formula & space group & system & functional & result \\
\hline
Ge$_{3}$SnZr$_{2}$O$_{9}$ & Cmmm, No. 65 & under an applied pressure of 12 GPa & HSE06@PBE & calculated band gap 3.0 eV \\
NaLaHf2O6 & P4/mmm & at 9 GPa & PBE & volume 13 Å³ per atom \\
GaBSb$_{2}$ & R3m, No. 160 & - & PBEsol & volume 23 Å³ per atom \\
SrPbZr$_{2}$O$_{6}$ & Pmm2, No. 25 & under an applied pressure of 7.5 GPa & PBE & lattice constant a 4.098 Å; lattice constant b 8.222 Å; lattice constant c 4.174 Å; density 6.770 g/cm³; mean distance to the nearest neighbour 2.145 Å; shortest distance from Sr to its first shell of neighbours 2.697 Å \\
TmNi2B2C & I4/mmm & - & PBE & formation energy -0.5 eV per atom \\
LaTaN$_{2}$O & Fmmm, No. 69 & - & PBEsol & hole mass (harmonic mean over directions) 0.295 m_e \\
TiWO5 & Pmn21 & - & PBE & formation energy -2.5 eV per atom \\
ordered PtNiGe$_{0.25}$Si$_{1.75}$ & Pm, No. 6 & - & SevenNet-0 (machine-learned potential) & volume 14 Å³ per atom \\